First-principles data

We ran PBEsol on HSE06 geometries on Au on Si's site in β-Si3N4 (P63/m) (charge 0, spin 1/2, about C1 symmetry, nucleus: N with 2 Si at 1.68 to 1.70 Å and 1 Au at 1.95 Å, 3.27 Å from the atom with the most spin) (remark: the ground state is unsure) and found that its isotropic part of the nitrogen-14 hyperfine tensor is 5.40 MHz, its nitrogen-14 anisotropic hyperfine parameter (A∥ − a)/2 is 6.01 MHz, its quadrupolar coupling constant CQ for nitrogen-14 is 2.51 MHz and its spin density integrated over the atom's Voronoi cell is 0.111 electrons.
When a pair made of a vacant Ga site and O substituting for N in hexagonal gallium nitride (charge -1, spin 1/2, about C1 symmetry, nucleus: N with 3 Ga at 1.92 to 1.93 Å, with the most spin) is calculated with DD-PBE0 on HSE06 geometries, the isotropic part of the nitrogen-14 hyperfine tensor is 33.9 MHz, the nitrogen-14 anisotropic hyperfine parameter (A∥ − a)/2 is 37.3 MHz, the quadrupolar coupling constant CQ for nitrogen-14 is 3.90 MHz and the spin density integrated over the atom's Voronoi cell is 0.814 electrons.
When a pair made of H in an interstitial position and O substituting for N in wurtzite aluminum nitride (charge +1, spin 1/2, about Cs symmetry, nucleus: N with 4 Al at 1.87 to 1.90 Å, 2.33 Å from the atom with the most spin, mean of 2 alike) is calculated with PBEsol on HSE06 geometries (remark: this charge is never the stable one), the isotropic part of the nitrogen-14 hyperfine tensor is 7.21 MHz, the nitrogen-14 anisotropic hyperfine parameter (A∥ − a)/2 is 3.36 MHz, the quadrupolar coupling constant CQ for nitrogen-14 is 0.20 MHz and the spin density integrated over the atom's Voronoi cell is 0.063 electrons.